Computed values

cubic MnCl₂ (Pn3̄m) by r2SCAN+U → maximum magnetic moment on an individual atom 4.33 Bohr magnetons, net magnetization 0.00 T, FM stabilisation energy against the most favourable competing order -44 meV per magnetic atom
orthorhombic GaSeBr (Pnnm) by DD-r2SCANH with spin-orbit coupling → difference between the lowest direct and fundamental band gaps (E_dir − E_g) in DD-r2SCANH 0.00 eV
TaFeB (P-62m) by DFT (PBE) → rigidity modulus 172 GPa, Young modulus 426 GPa
rhombohedral LaBiNi₂O₆ (R3) by r2SCAN meta-GGA → ΔE_f -1.82 eV per atom
tetragonal Sc₂OsSn (P4/mmm) by r2SCAN meta-GGA → volume 19.9 Å3/atom
monoclinic K₇Mn₂O₆I₃ (Cm) by r2SCAN meta-GGA → D_calc 2.66 g/cm³, formation energy with respect to competing phases 28 meV per atom, cohesive energy per atom 3.69 eV per atom
Cs2HfF6 (C2/c) by r2SCAN meta-GGA → ΔE_f -3.68 eV per atom
trigonal Ca₆N₃IF₂ (P3̄m1) by r2SCANh → volume 17.6 Å3/atom
triclinic Cs₃Rb₂(SCN)₅ (P1) by r2SCAN meta-GGA → computed E_g 4.54 eV
hexagonal RuRh₆B₃ (P6₃mc) by r2SCAN meta-GGA → D_calc 10.80 g/cm³, formation energy with respect to competing phases 37 meV per atom, cohesive energy per atom 5.99 eV per atom, DOS(E_F) 1.09 per eV per atom
V2Pt3 (Pmm2) by r2SCAN+D4 (remark: the magnetic order is undecided) → maximum magnetic moment on an individual atom 1.53 Bohr magnetons, net magnetization 0.15 T, abs(P(E_F)) 19 %
rhombohedral KScS₂ (R3̄m) by r2SCAN meta-GGA → D_calc 2.67 g/cm³, cohesive energy per atom 4.73 eV per atom
Ti6MoIr (I4/mmm) by r2SCAN meta-GGA → maximum magnetic moment on an individual atom 0.96 Bohr magnetons, net magnetization 0.00 T, abs(P(E_F)) 0.0 %, FM stabilisation energy against the most favourable competing order -10 meV per magnetic atom
Mg7V2O9 (P-31m) by DFT (PBE) → maximum magnetic moment on an individual atom 2.00 Bohr magnetons, net magnetization 0.00 T, FM stabilisation energy against the most favourable competing order -352 meV per magnetic atom
Mg3TeSe2 (Imm2) by HSEsol → computed minimum vertical gap between the valence and conduction bands 2.93 eV, D_calc 3.53 g/cm³, formation energy with respect to competing phases 31 meV per atom
BAsO3 (R3) by r2SCAN meta-GGA → computed minimum vertical gap between the valence and conduction bands 5.29 eV